Simulation summary

cubic perovskite rubidium tantalate, with the lattice vectors of KTaO₃ / r2SCAN / computed smallest direct gap 3.053 eV
TlScF₆ (space group R-3) / TM / computed smallest direct gap 4.036 eV